Formula & Symmetry & System & Functional & Remark & Result \\
\hline
YbAu$_{3}$(100) & Pmmn, #59 & 4.9 Å film & GGA-PBEsol & doubtful & density of states within about 0.2 eV of the Fermi energy 2.803 states/eV per atom \\
Ag$_{14}$InSn & P4/mmm, #123 & neutral indium on the silver site (site 2 of 5), 32-atom cell, from the pure elements & r²SCAN & doubtful & ΔE$_{f}$ -0.13 eV \\
CaPtP(110) & Pmc2$_{1}$, #26 & 3.8 Å film & HISS & - & EA 1.82 eV \\
Rb$_{3}$HCl$_{2}$(10-10) & P-3m1, #164 & 11.7 Å film & mBEEF & doubtful: it includes the strain energy of another functional's geometry & surface energy σ 0.34 J/m2 \\
NpS$_{2}$ & P4/nmm, #129 & - & HISS & - & maximum spin magnetic moment on a single atom 3.603 Bohr magnetons \\
MgHg$_{3}$ZnTe$_{5}$ & Cm, #8 & neutral missing mercury atom (site 1 of 3), 30-atom cell, from the pure elements & HSE & doubtful: it includes the strain energy of another functional's geometry & ΔE$_{f}$ 2.31 eV \\
La$_{2}$YLuO$_{6}$ & P2$_{1}$/c, #14 & magnesium replacing lutetium, 1 in 4 & HSE & - & net spin magnetisation per cell 1 Bohr magnetons; maximum spin magnetic moment on a single atom 0.144 Bohr magnetons \\
In$_{8}$NAs$_{7}$ & R3, #146 & - & GGA-PBEsol & - & E$_{f}$ -0.04 eV/atom \\
WZnAl$_{2}$(100) & I-4m2, #119 & 5.5 Å film & HSEsol & - & density of states within about 0.2 eV of the Fermi energy 0.478 states/eV per atom \\
NbIr2Cu & - & (100) film, about 8 Å thick ({110} on the underlying tetragonal axes), with Pd for the outermost Cu & HSE & doubtful & density of states within about 0.2 eV of the Fermi energy 0.361 states/eV per atom \\
Zr8N3O2 & C2/m & - & vdW-DF3-opt2 & - & density of states within about 0.4 eV of the Fermi energy 0.534 states/eV per atom \\
Fe$_{4}$NiAl$_{3}$ & Cmmm, #65 & - & GGA-PBEsol & - & computed band gap 0.00 eV \\
MnPd$_{6}$Bi & P4/mmm, #123 & - & r²SCAN & - & mean atomic volume 16.1 Å³/atom \\
MgAgAs-type TiPtGe & - & lutetium replacing platinum, 1 in 8 & DD-PBE0 & - & computed widest DOS gap near the Fermi level E$_{F}$ 0.285 eV; computed highest occupied to lowest unoccupied eigenvalue gap 0.285 eV; net spin magnetisation per cell 3 Bohr magnetons; maximum spin magnetic moment on a single atom 1.174 Bohr magnetons \\
germanium diiodide & P-3m1, #164 & two-dimensional structure, 4 layers & HSE12s & - & EA 3.62 eV \\
MgY$_{2}$CoO$_{6}$ & R-3, #148 & - & GGA-PBEsol & - & lowest optical phonon frequency at Γ (imaginary shown as negative) 100.4 cm^-1 \\